Calculated properties

interstitial C at the 52.2° Σ75 asymmetric GB in bcc Mo with (3 -4 0)/(2 -11 10) planes, site ranked 2 of 140 from the most stable by a learned potential, 0.67 solute atoms per nm² by r²SCAN → shortest C–Mo interatomic distance 2.13 Å, q_Bader(C solute) -1.47 e, Voronoi volume of the C solute 11.2 Å³